DFT results

optB86b-vdW run on an antiparallel bilayer of MgCl2 on PtS2 midway between AbC AcB and AbC BaC stacking, sites lettered from the bottom, anions in capitals, strained to a common lattice (remark: not checked against measurements) finished: total energy relative to the AbC AcB stacking = 13.19 meV per unit cell, vdW gap d_vdW (atomic plane to atomic plane) = 3.180 Å, ΔV (top vacuum − bottom vacuum) = 163.1 mV
HSE06-D3(BJ) on r2SCAN+rVV10 geometries run on bilayer of HfSSe (S-Hf-Se from the bottom) in AbC BaC stacking, site order: bottom to top, uppercase = anion (remark: not checked against measurements; sensitive to the layer spacing, which this method didn't relax) finished: total energy relative to the AbC AcB stacking = -2.74 meV per unit cell
optB86b-vdW run on bilayer with PtSe2 below and PtSSe above, AbC BaC stacking, PtSSe layered Se-Pt-S from the bottom, sites labeled bottom to top, uppercase for anions and lowercase for cations, strained to the same lattice parameter (remark: not checked against measurements; sensitive to the choice of valence shells) finished: total energy relative to the AbC AcB stacking = -2.21 meV per unit cell, vdW gap d_vdW (atomic plane to atomic plane) = 2.870 Å
r2SCAN+rVV10 run on ZrSSe-on-PtSe2 heterobilayer at a fractional upper-layer shift of 5/12 of the long unit-cell diagonal from the AbC CbA registry, ZrSSe ordered S-Zr-Se bottom to top, in-plane positions lettered from the bottom up, anions as capitals, layers strained to match, AbC AcB corresponds to 1/3 (remark: not checked against measurements) finished: total energy relative to the AbC AcB stacking = 5.30 meV per unit cell, vdW gap d_vdW (atomic plane to atomic plane) = 3.171 Å, ΔV (top vacuum − bottom vacuum) = 9.6 mV
LDA run on PtSSe/SnS2 van der Waals bilayer midway between AbC AcB and AbC BaC stacking, upper PtSSe layer with Se facing SnS2, S facing vacuum and Pt in between, sites labeled bottom to top, uppercase for anions and lowercase for cations, strained to the same lattice parameter (remark: not checked against measurements) finished: total energy relative to the AbC AcB stacking = 26.75 meV per unit cell, vdW gap d_vdW (atomic plane to atomic plane) = 2.987 Å, ΔV (top vacuum − bottom vacuum) = -702.8 mV
r2SCAN+rVV10 run on a bilayer of SnSSe (Se-Sn-S from the bottom) on ZrSe2 with its upper layer shifted 5/12 of the cell's long diagonal from AbC CbA stacking, sites lettered from the bottom, anions in capitals, strained to a common lattice, AbC AcB is at 1/3 (remark: not checked against measurements) finished: total energy relative to the AbC AcB stacking = 10.89 meV per unit cell, vdW gap d_vdW (atomic plane to atomic plane) = 3.187 Å, ΔV (top vacuum − bottom vacuum) = -234.6 mV
rev-vdW-DF2 run on stack of two oppositely oriented MgCl2 monolayers in the AbC CbA arrangement, site order: bottom to top, uppercase = anion (remark: not checked against measurements) finished: total energy relative to the AbC AcB stacking = 44.67 meV per unit cell, vdW gap d_vdW (atomic plane to atomic plane) = 3.618 Å
r2SCAN+rVV10 run on vertically stacked bilayer of SnSSe over HfSe2 (SnSSe ordered S-Sn-Se from below) in AbC CbA stacking, sites labeled bottom to top, uppercase for anions and lowercase for cations, strained to the same lattice parameter (remark: not checked against measurements) finished: total energy relative to the AbC AcB stacking = 77.60 meV per unit cell, vdW gap d_vdW (atomic plane to atomic plane) = 3.741 Å, ΔV (top vacuum − bottom vacuum) = 357.1 mV
HSE06-D3(BJ) on r2SCAN+rVV10 geometries run on an antiparallel bilayer of CdCl2 on SnSe2 in AbC BaC stacking, sites lettered from the bottom, anions in capitals, strained to a common lattice (remark: not checked against measurements; sensitive to the layer spacing, which this method didn't relax) finished: total energy relative to the AbC AcB stacking = 0.64 meV per unit cell
r2SCAN+rVV10 run on antiparallel bilayer of CdI2-type ZnCl2 on HfS2 with its upper layer shifted 1/6 of the cell's long diagonal from AbC CbA stacking, in-plane positions lettered from the bottom up, anions as capitals, layers strained to match, AbC AcB corresponds to 1/3 (remark: not checked against measurements) finished: total energy relative to the AbC AcB stacking = 37.10 meV per unit cell, vdW gap d_vdW (atomic plane to atomic plane) = 3.406 Å, ΔV (top vacuum − bottom vacuum) = 84.1 mV
rev-vdW-DF2 run on a bilayer of ZrSSe (S-Zr-Se from the bottom) on HfSe2 in AbC CbA stacking, sites lettered from the bottom, anions in capitals, strained to a common lattice (remark: not checked against measurements; sensitive to the choice of valence shells) finished: total energy relative to the AbC AcB stacking = 60.59 meV per unit cell, vdW gap d_vdW (atomic plane to atomic plane) = 3.530 Å